Compound  Symmetry  System  Method  Remark  Highest-frequency Γ mode without LO–TO splitting [cm-1]
stannous oxide  No. 186  -  r²SCAN+rVV10  without LO-TO splitting  554
platinum digermanide  No. 225  -  LDA  without LO-TO splitting  175
La$_{3}$YSc$_{4}$Sb$_{4}$  No. 107  +1.8% shear strain between [001] and [100]  r²SCAN  without LO-TO splitting  238
Zr2SnPtS8  P3m1  on the lattice of Ti2SnPtS8  r²SCAN+rVV10  without LO-TO splitting  391
TiTaSi$_{2}$  No. 10  -  GGA-PBEsol  without LO-TO splitting  382
In5GaAs6  C222  -  GGA-PBEsol  without LO-TO splitting  236
ZrPtCuAl  No. 216  -  EAM (force field)  without LO-TO splitting  217
Mg4As2O  I4/mmm  -  HSE06  without LO-TO splitting  510
ScZrIn  No. 107  -  HSE12  without LO-TO splitting  246
Hf$_{2}$SnS$_{3}$Se$_{3}$  No. 146  -  rVV10  without LO-TO splitting  299
Co$_{2}$Al$_{2}$Si  No. 164  -2% uniaxial strain along [0001]  r²SCAN  without LO-TO splitting  424
Hf2AgGa  Fm-3m  -  PET-MAD-S 1.6 (machine-learned potential)  without LO-TO splitting  166
SrPdCu4  P-6m2  -  r²SCAN  without LO-TO splitting  240
ZrPd$_{3}$Au$_{2}$  No. 65  +1% biaxial strain in the (001) plane  GGA-PBEsol  without LO-TO splitting  197
SrInAs  No. 156  -  WC  without LO-TO splitting  167
Ag2PbS2Te  Imm2  -  GGA-PBEsol  without LO-TO splitting  271